First-principles data

formula; case; functional; average distance between the defect Si and its 4 neighbouring P atoms in a supercell of 64 lattice sites sampled at a single k-point [Å]
cubic gallium monophosphide; substitutional Si impurity at the Ga site (SiGa), charge +1, Td symmetry; RPBE at r²SCAN's lattice; 2.282